Q: What does r²SCAN+U give for SrCa7Mn5Ti3O24 (Cm)?
A: The effective density of valence states at 300 K is 8.2e+19 per cm³, the distance to the next valence band of its spin is 0.06 eV and the distance to the valence top of the other spin is 0.06 eV.

Q: What does r²SCAN+U give for Li3 Ni4 O8 Sb1 (C2/m)?
A: The effective density of valence states at 300 K is 4e+19 per cm³, the distance to the next valence band of its spin is 0.02 eV and the distance to the valence top of the other spin is 0.54 eV.